DFT results

Compound, Space group, System, Functional, "Distance from the Ni atom to its nearest neighbour, As (charge 0) [Å]", Displacement of the Ni atom from the lattice site (charge 0) [Å], "Distance from the Ni atom to its nearest neighbour, As (charge -1) [Å]", Displacement of the Ni atom from the lattice site (charge -1) [Å], "Distance from the Ni atom to its nearest neighbour, As (charge -2) [Å]", Displacement of the Ni atom from the lattice site (charge -2) [Å]
CuAu-ordered GaAlAs2, P-4m2, "Ni on Al's site, an ordered alloy", r2SCAN meta-GGA, 2.35, 0.04, 2.34, 0.11, 2.32, 0.06